DFT results

We ran PW6B95-D3(BJ)//ωB97X-D3(BJ) on the pre-reactive complex of the abstraction RuF5 + SiCl3 → RuF4 + SiCl3F in the gas phase (quintet) (remark: not checked against measurements) and found that its enthalpy relative to the separated reactants at 298 K is -76.8 kJ/mol. When a Zn atom (neighbours O at 1.97, 1.98 and 2.12 Å; H at 1.60 Å; nearest metal Zn at 2.59 Å; 1.6 Å from the defect) at interstitial H (charge -1; as H on metal; nearest metals Zn at 1.6 Å, Zn at 1.7 Å, In at 2.7 Å, In at 3.4 Å and Ga at 3.6 Å) in amorphous In-Ga-Zn oxide (In:Ga:Zn = 5:1:6) is calculated with HSE06 on r2SCAN geometries (remark: such values missed their lab check; a learned potential made the glass; usually not the lowest form at this charge; includes a lasting rearrangement of the glass), the ⁶⁷Zn quadrupole coupling C_Q (eQV_zz/h) is 30.2 MHz and the EFG tensor asymmetry is 0.58. We ran HSE06 on r2SCAN geometries on an H atom (neighbours Zn at 1.67 Å (which has 4 O), In at 1.82 Å (5 O); nearest O at 2.52 and 2.52 Å) at an O vacancy holding one H (charge -1; as H on metal; the missing O was bonded to 1 In and 2 Ga; nearest metals Ga at 1.5 Å, Ga at 1.7 Å, In at 2.7 Å, Zn at 3.1 Å and In at 3.5 Å) in amorphous indium gallium zinc oxide with an atomic ratio of In:Ga:Zn = 1:3:2 (remark: such values missed their lab check, which had only other elements; a learned potential made the glass; metals trap two of the electrons, and in HSE06 such forms are almost never as stable as charge +1) and found that its C_Q (e²qQ/h) of ²H is 0.058 MHz and its EFG tensor asymmetry is 0.64. We ran transition-state theory on HSE06-D3(BJ)//r2SCAN+rVV10 on the reaction [C2H3O2]* + HfCl4 → Cl* + [C2H3O2]HfCl3* at a full inhibitor layer of acetic acid (bound by AcOH + OH* → C2H3O2* + H2O; 5.4 per nm²) on a-Al$_{2}$O$_{3}$ slab with 7.2 surface OH per nm² (supercell area 1.11 nm², p$_{gas}$ = 10 Pa) (remark: not checked against measurements; one patch of a glass that a learned potential made; the product can fall back, so it assumes a further step that takes 1 s; the reference layer relaxed to a lower form; the slab has a lower form; with estimated vibrations) and found that its log10(r$_{net}$ / s⁻¹) per site at 150 °C, competing reactions neglected is -25.5, its log10(r$_{net}$ / s⁻¹) per site at 250 °C, competing reactions neglected is -20.6 and its log10(r$_{net}$ / s⁻¹) per site at 350 °C, competing reactions neglected is -17.9. When the reaction MoO2Cl2 → MoO2Cl* + Cl* at a full inhibitor layer of acetylacetone (enol) (bound by Hacac → C5H7O2* + ½ H2; 3.3 per nm²) on bare Mo(110) slab (1.54 nm² supercell) is calculated with r2SCAN+rVV10 (remark: an unconfirmed saddle), the Bader charge of the reacting Cl atom at the transition state is -0.60 e. We ran r2SCAN+rVV10 on adsorbed SiH$_{3}$Cl on clean Pnma NiSi(010), with b the shortest cell edge (not dissociated, surface concentration 0.89E14 cm-2) (remark: partly dissociated, with a bond stretched by over 18%; the thin slab distorts; the surface is metastable, as it has a lower form; at best metastable, as a reacted form is lower in r2SCAN+rVV10) and found that its adsorption-induced deformation energy of the surface is 0.32 eV, its adsorbate preparation energy is 3.98 eV, its adsorbate-surface interaction energy E$_{int}$ at the adsorbed geometry is -5.53 eV, its non-local van der Waals contribution to the adsorption energy is -0.35 eV, its ΔZPVE upon adsorption is -0.04 eV and its highest harmonic ν̃ of the adsorbate is 2199 cm⁻¹. We ran r²SCAN on an O atom (bonded to 1 Ga and 2 Zn; 2.98 Å from the defect) at interstitial H (charge +1; as a hydroxyl; nearest metals Zn at 2.4 Å, In at 2.4 Å, Zn at 2.6 Å, Ga at 2.7 Å and Zn at 2.9 Å) in amorphous indium gallium zinc oxide with an atomic ratio of In:Ga:Zn = 2:2:1 (remark: such values missed their lab check; a learned potential made the glass) and found that its ¹⁷O quadrupole coupling constant (C_Q) is 4.04 MHz and its EFG tensor asymmetry is 0.21. When the reaction Cl* + H* → HCl(g) (recombinative desorption) at two neighbouring rebonded atoms at a step's foot (Si-Cl and Si-H) on otherwise chlorine-terminated Si(001) 2x1 surface with rebonded SB-type steps (4.73 nm² surface cell) is calculated with HSE06-D3(BJ)//r2SCAN+rVV10 with a CCSD(T) cluster correction (remark: r2SCAN+rVV10 missed its lab check on barriers; the saddle may be that of another motion), the forward reaction barrier, E$_{a}$,fwd is 3.00 eV and the E$_{a}$,rev (from adsorbed products) is 0.05 eV. We ran r²SCAN on tetragonal (P42/nmc) ZrO2 with Gd on 6.25% of the cation sites and compensating vacancies on 1.56% of the O sites (clamped to the polar phase's (111) plane at 0% biaxial strain, in its own lowest orientation, one quasi-random Zr30Gd2O63 cell) (remark: the same calculation in r2SCAN+rVV10 missed its lab check) and found that its energy relative to the polar o-phase (Pca2_1) film is 6.0 meV per formula unit. We ran r²SCAN on an In atom (bonded to 5 O; 2.77 Å from the defect) at interstitial H (charge +1; as a hydroxyl; nearest metals Ga at 2.7 Å, In at 2.8 Å, In at 2.8 Å, In at 2.8 Å and Zn at 2.9 Å) in amorphous indium gallium zinc oxide with an atomic ratio of In:Ga:Zn = 3:1:2 (remark: such values missed their lab check, which had only other elements; a learned potential made the glass; includes a lasting rearrangement of the glass) and found that its ¹¹⁵In nuclear quadrupole coupling constant (C_Q) is 144 MHz and its EFG tensor asymmetry is 0.64. We ran r²SCAN on an O atom (neighbours Ga at 1.92 Å (which has 4 O), Ga at 1.97 Å (5 O), In at 2.20 Å (6 O), In at 2.26 Å (5 O); 2.93 Å from the defect) at interstitial H (charge -1; as H on metal; nearest metals In at 1.9 Å, In at 1.9 Å, Ga at 2.7 Å, Zn at 3.0 Å and Zn at 3.0 Å) in amorphous In-Ga-Zn oxide (In:Ga:Zn = 3:1:1) (remark: not checked against measurements; a learned potential made the glass; usually not the lowest form at this charge; includes a lasting rearrangement of the glass; without the cell's charged background, about 0.2 eV higher per unit of positive charge; with the core hole its sign may differ) and found that its O 1s binding energy shift in the initial-state approximation, relative to the O mean in the pristine film is 0.65 eV and its initial-state O 1s core-level binding energy shift relative to the same atom in the defect-free structure is 0.44 eV. When the reaction [I]* + HfCp(NMe2)3 → NMe2* + [I]Hf(C5H5)(NMe2)2 (HfCp(NMe2)3 = (cyclopentadienyl)tris(dimethylamido)hafnium) at a full inhibitor layer of iodoethane (bound by EtI → C2H5* + I*; 1.7 per nm²) on a-HfO$_{2}$ slab with 6.7 surface OH per nm² (supercell area 1.19 nm², p$_{gas}$ = 10 Pa) is calculated with transition-state theory on ωB97M-V//r2SCAN+rVV10 (remark: not checked against measurements; from a constrained structure, not a true saddle; one patch of a glass that a learned potential made; with estimated vibrations), the log10[k(250 °C)/s⁻¹] for the adsorbed precursor state reacting is -2.4. We ran r2SCAN+rVV10 on bis(ethylcyclopentadienyl)ruthenium adsorbed on a full inhibitor layer of 1-hexyne (bound by BuCCH → C6H9* + ½ H2; 6.1 per nm²), less one molecule per cell, on bare Cu(111) slab (1.48 nm² supercell) (remark: not checked against measurements) and found that its ΔE$_{ads}$ for the molecularly adsorbed state (negative = stable) is -0.74 eV. We ran transition-state theory on rev-vdW-DF2//r2SCAN+rVV10 on the reaction HfCp(NMe2)3 → C11H22HfN3* + H* (by C-H scission; HfCp(NMe2)3 = (cyclopentadienyl)tris(dimethylamido)hafnium) at a full inhibitor layer of butanal (bound by butanal → C4H7O* + ½ H2; 3.8 per nm²) on bare Ru(0001) slab (supercell area 1.57 nm², p$_{gas}$ = 10 Pa) (remark: not checked against measurements; an unconfirmed saddle; with estimated vibrations) and found that its Arrhenius activation energy E$_{a}$ with the adsorbed state as initial state, T = 250 °C is 0.95 eV, its log10[k(250 °C)/s⁻¹] for the adsorbed precursor state reacting is -0.8 and its base-10 logarithm of the reactive sticking coefficient, 250 °C is -15.3. When the gas-phase formation of AlH(SiCl$_{3}$)(CH$_{3}$) and SiCl$_{3}$CH$_{3}$ from AlH(CH$_{3}$)$_{2}$ and Si$_{2}$Cl$_{6}$ by silylation is calculated with transition-state theory with Eckart tunneling on ωB97M-V//ωB97X-D3(BJ) (remark: not checked against measurements), the base-10 logarithm of the limiting high-pressure rate constant k$_{∞}$ in cm³ molecule⁻¹ s⁻¹ at 100 °C is -29.1, the base-10 logarithm of the limiting high-pressure rate constant k$_{∞}$ in cm³ molecule⁻¹ s⁻¹ at 200 °C is -26.3, the base-10 logarithm of the limiting high-pressure rate constant k$_{∞}$ in cm³ molecule⁻¹ s⁻¹ at 300 °C is -24.4 and the base-10 logarithm of the limiting high-pressure rate constant k$_{∞}$ in cm³ molecule⁻¹ s⁻¹ at 400 °C is -23.0. We ran transition-state theory on rev-vdW-DF2//r2SCAN+rVV10 on the reaction Si2H6(g) → SiH3* + SiH3* (dissociative adsorption) at the two atoms of one dimer (bare Si and bare Si) on H-passivated Si$_{0.5}$Ge$_{0.5}$(001)-2×1, except at the reaction site (2.46 nm² surface cell) (remark: r2SCAN+rVV10 missed its lab check on barriers; one random arrangement of the alloy) and found that its log10 r (r in s⁻¹ per free site), from the gas phase at 1 Torr and 400 °C is 1.0, its log10 r (r in s⁻¹ per free site), from the gas phase at 1 Torr and 600 °C is 1.2, its log10 r (r in s⁻¹ per free site), from the gas phase at 1 Torr and 800 °C is 1.4, its log10 r (r in s⁻¹ per free site), from the gas phase at 1 Torr and 1000 °C is 1.5, its log10 of the surface reaction rate constant in s⁻¹, starting from the adsorbed state, at 400 °C is 8.7 and its log10 of the surface reaction rate constant in s⁻¹, starting from the adsorbed state, at 600 °C is 9.4. We ran a collision-limit estimate on PBE0-D3(BJ) on the gas-phase reaction Sb(OH)3 → Sb(OH)2 + OH (remark: not checked against measurements) and found that its log10 of an upper bound on the high-pressure rate constant in s⁻¹ at 200 °C is -22.3, its log10 of an upper bound on the high-pressure rate constant in s⁻¹ at 300 °C is -15.3 and its log10 of an upper bound on the high-pressure rate constant in s⁻¹ at 400 °C is -10.4. When gaseous GaMe2(NC4H8) (name: dimethyl(pyrrolidino)gallium) is calculated with ωB97M-V//ωB97X-D3(BJ) (remark: not checked against measurements; the ion is at best metastable), the adiabatic electron affinity EA_ad is -0.20 eV and the VDE (anion) is 0.64 eV. We ran optB88-vdW//r2SCAN+rVV10 on the reaction N-H* + RuCp2 → N-Ru(C5H5)* + CpH (RuCp2 = bis(cyclopentadienyl)ruthenium) at a full inhibitor layer of acetylacetone (enol) (bound by Hacac + NH2* → C5H7O2* + NH3; 3.4 per nm²) on amorphous Si$_{3}$N$_{4}$ surface with 4.3 NH$_{2}$ nm⁻² and 4.3 NH nm⁻² (1.16 nm² supercell) (remark: not checked against measurements; from a constrained structure, not a true saddle; its edge-sharing tetrahedra may be unusually reactive; one patch of a glass that a learned potential made; the slab has a lower form) and found that its transition-state energy relative to the separated reactants is 5.49 eV, its activation barrier relative to the adsorbed state is 6.27 eV and its shift of the transition-state energy by the inhibitor, inhibited less uninhibited surface, each at its best site is 4.02 eV. We ran r2SCAN+rVV10//rev-vdW-DF2 on the reaction Ni(CH3N(CH3)CHCH(CH3)O)* → Ni* + CH3N(CH3)CHCH(CH3)O* on Si-terminated NiSi2(111) (remark: this method puts whole depositions too far uphill) and found that its Δ$_{r}$E for separately adsorbed species is 0.34 eV. We ran HSE06 ΔSCF on r2SCAN geometries on a Ga atom (with a share of the trapped electrons; neighbours O at 1.85, 1.92 and 1.97 Å; nearest metal Zn at 2.44 Å; 1.44 Å from the defect) at an O vacancy holding one H (charge -1; as H on metal; the missing O was bonded to 3 Ga; nearest metals Ga at 1.4 Å, Zn at 2.0 Å, Ga at 2.3 Å, Zn at 3.0 Å and Ga at 3.2 Å) in amorphous indium gallium zinc oxide with an atomic ratio of In:Ga:Zn = 1:2:1 (remark: not checked against measurements; a learned potential made the glass; metals trap two of the electrons, and in HSE06 such forms are almost never as stable as charge +1; without the cell's charged background, about 0.2 eV higher per unit of positive charge) and found that its Ga 2p core-level binding energy shift relative to the Ga average in the defect-free film is -0.63 eV. When a slab model of the tetragonal Hf$_{0.5}$Zr$_{0.5}$O$_{2}$ (101) surface (P42/nmc, free-standing, 5 cation layers) (indexed with a = 3.6 Å, b = 3.6 Å, c = 5.2 Å, alternating Hf/Zr layers, coverage of 2 H$_{2}$O per 45 Å² surface cell on each side) is calculated with one-shot HSE06 on r2SCAN+rVV10 orbitals and geometries (remark: not checked against measurements; it may have no barrier to the lower form; sensitive to the arrangement of H; only metastable; the k-mesh can miss a band edge), the ionization energy of the surface with the higher vacuum level is 7.64 eV, the ionization energy of the surface with the lower vacuum level is 7.22 eV, the electron affinity (EA) at the higher-vacuum-level face is 1.79 eV, the χ (surface with lower E$_{vac}$) is 1.37 eV and the calculated band-gap energy (counting any surface states) is 5.86 eV. We ran scalar-relativistic PBE0 on a neutral He atom interacting with a neutral Ba atom in vacuum (collision treated classically, repulsive wall only, lowest state found, as a function of relative translational energy) (remark: not checked against measurements) and found that its σ$_{m}$ at 100 eV is 2.04 Å², its σ$_{m}$ at 300 eV is 1.01 Å², its σ$_{m}$ at 1000 eV is 0.394 Å² and its σ$_{m}$ at 3000 eV is 0.147 Å². We ran r2SCAN+rVV10//rev-vdW-DF2 on the dissociation of adsorbed BN into adsorbed B and N on Si-terminated TaSi$_{2}$(10$\bar{1}$2) (remark: the same calculation in rev-vdW-DF2 missed its lab check) and found that its E$_{TS}$ − E$_{IS}$, with the adsorbed reactant as initial state is 0.92 eV.